{"formula": "chd adsorbed on Al-terminated γ-TiAl(110)", "case": "chd: 1,3-cyclohexadiene", "xc": "detailed balance with unit sticking on r2SCAN+rVV10//rev-vdW-DF2", "remark": "the same calculation in rev-vdW-DF2 missed its lab check on binding energies; the slab's lower magnetic state isn't used", "log10 of the desorption rate constant in s⁻¹ (200 °C)": 9.4, "log10 of the desorption rate constant in s⁻¹ (300 °C)": 10.5, "log10 of the desorption rate constant in s⁻¹ (400 °C)": 11.2}
{"formula": "SiF2I2 adsorbed on Si-terminated IrSi(011) (axes b < a < c)", "xc": "detailed balance with unit sticking on r2SCAN+rVV10//rev-vdW-DF2", "remark": "the same calculation in rev-vdW-DF2 missed its lab check on binding energies", "log10 of the desorption rate constant in s⁻¹ (200 °C)": 10.0, "log10 of the desorption rate constant in s⁻¹ (300 °C)": 11.1, "log10 of the desorption rate constant in s⁻¹ (400 °C)": 11.9}
{"formula": "MoF6 adsorbed on the Si-terminated Mo5Si3(110) surface", "xc": "detailed balance with unit sticking on RPBE//rev-vdW-DF2", "remark": "the same calculation in rev-vdW-DF2 missed its lab check on binding energies", "log10 of the desorption rate constant in s⁻¹ (200 °C)": 7.4, "log10 of the desorption rate constant in s⁻¹ (300 °C)": 8.8, "log10 of the desorption rate constant in s⁻¹ (400 °C)": 9.6}
{"formula": "CH3NHCHCH2 on Rh(111)", "xc": "detailed balance with unit sticking on optB88-vdW//rev-vdW-DF2", "remark": "the same calculation in rev-vdW-DF2 missed its lab check on binding energies", "log10 of the desorption rate constant in s⁻¹ (200 °C)": -1.8, "log10 of the desorption rate constant in s⁻¹ (300 °C)": 1.7, "log10 of the desorption rate constant in s⁻¹ (400 °C)": 4.1}